DFT results

Q: What does DFT (PBEsol) give for Ga0.75Sc0.25N (wurtzite), Al content 33.3% of cation sites (cell and ions relaxed to zero stress, single Ga20Al16Sc12N48 SQS cell) (remark: not checked against measurements)?
A: The longitudinal acoustic velocity along c (open circuit) is 7.82 km/s.

Task: estimate the ωB97M-V//ωB97X-D3(BJ) result for the bimolecular oxidative-addition reaction between Rh(CH2CHCH2)(CO)(g) and HI(g) producing RhH(CH2CHCH2)I(CO)(g) (remark: this method missed its lab check on transition metals' reaction enthalpies).
Answer: heat of reaction ΔH at 298 K -146.0 kJ/mol, ΔG_rxn (100 °C, 1 bar) -91.3 kJ/mol, ΔG_rxn (200 °C, 1 bar) -76.3 kJ/mol, ΔG_rxn (300 °C, 1 bar) -61.4 kJ/mol and ΔG_rxn (400 °C, 1 bar) -46.6 kJ/mol

Task: estimate the RPBE result for N at the (10-12)[1-210] symmetric tilt grain boundary in hcp Ru (one solute atom per 0.69 nm²) (remark: the same calculation in r2SCAN missed its lab check).
Answer: segregation energy from interstitial solution in bulk ruthenium to the energetically most favourable site (negative if bound) -0.97 eV

Task: estimate the HSE06 on r2SCAN geometries result for an O atom (bonded to 2 Ga and 2 Zn at 1.89 to 2.20 Å) in amorphous Ga-Zn-O with Ga:Zn = 2:1 (melt-quench model no. 2, without defects) (remark: such values missed their lab check; a learned potential made the glass).
Answer: ¹⁷O QCC (C_Q) 2.95 MHz

Task: estimate the PBE0-D3(BJ)/SMD//B3LYP-D4 result for the wet-etch step in which HF in water breaks the Ga-P bond of the GaP cluster model Ga(OH)2(H2O)-PH2 (microsolvated by 4 extra waters, 1 mol/L etchant, metal binds the entering ligand first) (remark: this method missed its lab check; includes the metal's uptake of water; the metal may hold too few waters).
Answer: ΔGRC relative to isolated reactants (T = 25 °C) -17.9 kJ/mol, Gibbs free energy change from the isolated reactants to the first transition state, which involves hydrogen transfer, at 25 °C 25.8 kJ/mol, Gibbs energy of the first intermediate relative to the separated reactants (with the bond whole and no new group other than water on the metal, 25 °C) 15.9 kJ/mol, ΔG‡(TS2) with respect to the separated reactants for Ga–F bond formation at 25 °C 37.3 kJ/mol, relative free energy of the bond-intact second intermediate bearing a new non-aqua ligand on the metal (25 °C, sum of isolated reactants set to zero) -11.6 kJ/mol and free energy of the product complex with respect to the isolated reactants at 25 °C -27.5 kJ/mol

Q: What does r2SCAN+rVV10 give for a slab model of the orthorhombic Pca21 HfO2 (101) surface (free-standing, 8 cation layers) (P ∥ c, 4 H2O(ads) per face, 36 Å² cell) (remark: not checked against measurements; it may have no barrier to the lower form; only metastable)?
A: The layer-averaged bond length for cation layer 1 (layer 1 at the positive polar face) is 2.112 Å, the layer-averaged bond length for cation layer 2 (layer 1 at the positive polar face) is 2.115 Å, the layer-averaged bond length for cation layer 3 (layer 1 at the positive polar face) is 2.124 Å, the layer-averaged bond length for cation layer 4 (layer 1 at the positive polar face) is 2.116 Å, the layer-averaged bond length for cation layer 5 (layer 1 at the positive polar face) is 2.121 Å and the layer-averaged bond length for cation layer 6 (layer 1 at the positive polar face) is 2.117 Å.

Task: estimate the binary-encounter-Bethe (BEB) theory on Hartree-Fock orbitals with an ωB97M-V threshold result for gaseous Hguan (name: N,N'-diisopropyl-N'',N''-dimethylguanidine) (remark: not checked against measurements).
Answer: electron-impact ionization rate constant (Maxwellian EEDF, Te = 2 eV) 6.7e-16 m³/s, electron-impact ionization rate constant (Maxwellian EEDF, Te = 3 eV) 5e-15 m³/s, electron-impact ionization rate constant (Maxwellian EEDF, Te = 5 eV) 3.3e-14 m³/s and electron-impact ionization rate constant (Maxwellian EEDF, Te = 10 eV) 1.8e-13 m³/s

Task: estimate the r2SCAN with spin–orbit coupling + Boltzmann transport with a constant mean free path result for HfGa (Pbcm) (r2SCAN structure, axes c < b < a) (remark: the same calculation in r2SCAN missed its lab check; so anisotropic that a polycrystal's value can lie far from the mean).
Answer: 1/(e·abs(mean RH)) at 295 K 1.48 ×10²² cm⁻³ and Hall mobility per nm of mean free path at 295 K 1.40 cm²/(V s)

Task: estimate the r2SCAN meta-GGA result for Si_Ga in monoclinic InGaZnO4 (indium gallium zinc oxide) (P2/m, No. 10) (Ga and Zn ordered in rows, charge +1, Cs symmetry, local vibrational mode: the 4th highest of 4).
Answer: proportion of the vibrational mode's kinetic energy carried by an O neighbour 1.66 Å away from the Si of the defect (greater share of 2 such neighbours) 0.28, fraction of the mode's kinetic energy on an O atom 1.66 Å from the defect's Si (smaller fraction of 2 such atoms) 0.27, KE(defect Si)/KE(mode) 0.22, mode kinetic energy fraction on O at 1.64 Å from the defect's Si 0.09 and mode kinetic energy fraction on O at 1.68 Å from the defect's Si 0.07

Task: estimate the r2SCAN+rVV10 result for CF3C2H4SH adsorbed on clean (100)-oriented TiN surface (surface cell area 1.16 nm²) (remark: not checked against measurements).
Answer: molecular adsorption energy (negative if bound) -0.99 eV

Q: What does r2SCAN+rVV10 give for polar Pca2₁ Hf0.5Zr0.5O2 with cation-site fractions of 3.12% Lu and 3.12% Ta (unstressed, a single quasi-random Hf15Zr15LuTaO64 supercell, uniform P reversal in which polar and spacer layers trade places) (remark: not checked against measurements; another path to the same state is lower)?
A: The energy barrier for polarization reversal is 92.4 meV per formula unit.

Q: What does r2SCAN meta-GGA give for an O vacancy near the interface of nitrided SiO2 on Si(001) (5.0 Å into the amorphous SiO2 from interface 1, total charge 0, reaction: Si-Si + H2 → Si-H + H-Si) (remark: one path at one site in one model; not checked against measurements)?
A: The Ea (forward) is 2.36 eV, the ETS − EFS is 2.20 eV and the EFS − EIS is 0.15 eV.

Q: What does ωB97M-V//ωB97X-D3(BJ) give for gaseous SiCl3(O2CH) (name: trichloro(formato)silane)?
A: The E(cation, optimized) − E(cation, neutral geometry) is -0.83 eV.

Q: What does PBE0-D3(BJ)//ωB97X-D3(BJ) give for neutral loss of C2H4 on electron ionization of gaseous Pt(C2H4)(CO)3 (products: Pt(CO)3⁺ + C2H4 + 2 e⁻) (remark: not checked against measurements)?
A: The thermochemical reaction threshold ΔE(0 K) is 8.97 eV.

Task: estimate the PBEsol (partly with r2SCAN force constants) + T-matrix and Boltzmann transport result for Br_C in 3C-carborundum (F-43m, No. 216) (defect charge +3, concentration 1e20 cm⁻³, carrier-phonon scattering not included) (remark: the same calculation in r2SCAN missed its lab check on dopants that give free carriers; the defect's scattering is probably a little low; from a small supercell, whose images affect the defect strongly).
Answer: mean phonon-defect scattering rate τ⁻¹ at a frequency of 2 THz 0.76 ns⁻¹, mean phonon-defect scattering rate τ⁻¹ at a frequency of 3 THz 7.3 ns⁻¹, mean phonon-defect scattering rate τ⁻¹ at a frequency of 4 THz 110 ns⁻¹, mean phonon-defect scattering rate τ⁻¹ at a frequency of 6 THz 120 ns⁻¹, mean phonon-defect scattering rate τ⁻¹ at a frequency of 8 THz 130 ns⁻¹ and mean phonon-defect scattering rate τ⁻¹ at a frequency of 12 THz 89 ns⁻¹

Task: estimate the PBEsol on r2SCAN geometries result for amorphous HfAl2O5 with one added Mo atom (charge state q = 0, lowest-energy site per supercell, averaged over supercells) (remark: not checked against measurements; a learned potential made the glass; the glass settled further in some cells; this method may prefer other sites).
Answer: formation energy in the Mo-rich limit (bulk Mo reference) 4.40 eV and formation energy with μ_Mo set to the energy of an isolated Mo atom -2.72 eV

Q: What does DFT (PBEsol) give for the (4 4 -1) face of cubic NiAl (nickel monoaluminide) (Pm-3m, No. 221) (unreconstructed, vicinal to (110), most stable step-edge termination (PBEsol, mid-range chemical potentials), lowest-coordinated atom 7-fold Al, excess of 0.5 Al atoms per period relative to bulk plus terraces) (remark: not checked against measurements)?
A: The surface energy per unit area (chemical potentials midway between the pure elements' limits) is 1.94 J/m2.

Q: What does r2SCAN+rVV10 give for the band of the antisymmetric Si-H stretch of SiH3 bonded to Si (2 modes per cell) at the reacting site after the step SiH4(g) → SiH3* + H* (at the two atoms of one dimer (bare Si and bare Si)) on adsorbate-free Si(001)-(2x1) (2.4 nm² surface cell) (remark: the product may have lower forms)?
A: The intensity-weighted mean harmonic frequency is 2211 1/cm, the anharmonic frequency (Morse estimate) is 2134 1/cm and the harmonic wavenumber ν̃ of the deuterated analogue (D instead of H) is 1598 1/cm.

Q: What does r2SCAN-D4//PBE0-D3(BJ) give for the gas-phase reaction Ga(OEt)3 + NH3 → Ga(NH2)(OEt)2 + EtOH (remark: not checked against measurements)?
A: The heat of reaction at 298 K (ΔH, negative if exothermic) is 21.7 kJ/mol.

Task: estimate the ωB97M-V/SMD//B3LYP-D4 result for the aqueous cleavage of the Si-H bond of Si(AsH2)(SiH3)(OH)-H (a cluster model of silicon with arsenic) by OH⁻ (microsolvated by 3 extra waters, 1 mol/L etchant, associative route) (remark: this method missed its lab check).
Answer: effective activation Gibbs energy at 25 °C (maximum rise above the lowest preceding minimum, reactants included) 57.2 kJ/mol, log₁₀(k_TST/s⁻¹) per bond (25 °C, [etchant] = 1 M) 2.8 and common logarithm of the per-bond second-order rate constant k2 in L mol⁻¹ s⁻¹ (Eyring theory, 25 °C, infinite dilution) 5.0

Task: estimate the RPBE//rev-vdW-DF2 result for CH2CHC adsorbed on Mo(321) (remark: the same calculation in rev-vdW-DF2 missed its lab check).
Answer: formation energy ΔEf with respect to gaseous CH4 and H2 2.59 eV

Q: What does transition-state theory on optB88-vdW//r2SCAN+rVV10 give for bis(ethylbenzene)molybdenum adsorbed on a full inhibitor layer of acetic acid (bound by AcOH → C2H3O2* + ½ H2; 7.4 per nm²), less one molecule per cell, on pristine W(110) (surface cell area 1.48 nm²) (remark: not checked against measurements; with estimated vibrations)?
A: The base-10 logarithm of the rate constant for desorption of the intact molecule in s⁻¹ at 150 °C is 10.3, the base-10 logarithm of the rate constant for desorption of the intact molecule in s⁻¹ at 250 °C is 11.8 and the base-10 logarithm of the rate constant for desorption of the intact molecule in s⁻¹ at 350 °C is 12.9.

Task: estimate the harmonic transition-state theory on rev-vdW-DF2 result for CH4* → CH3* + H* on C49 TiSi2(021) (Si-terminated, a < c < b setting) (remark: this method missed its lab check on barriers; the barrier may be too low, as DFT didn't follow the whole path).
Answer: log10 k_fwd (s⁻¹) at 200 °C -4.2, log10 k_fwd (s⁻¹) at 300 °C -1.8, log10 k_fwd (s⁻¹) at 400 °C -0.1, log10 of the reverse reaction rate per site in s⁻¹ at unit coverages and 300 °C -4.2 and log10 of the reactive sticking coefficient at 300 °C -13.4

Task: estimate the LC-ωPBE-D3(BJ)/SMD//B3LYP-D4 result for the Si–N bond-breaking reaction between HF2⁻ and a cluster mimicking silicon nitride (Si(OH)2F-NHSiH3) under aqueous conditions (microsolvated by 3 extra waters, 1 mol/L etchant, associative route) (remark: this method missed its lab check).
Answer: free energy of the product complex with respect to the isolated reactants at 25 °C -29.0 kJ/mol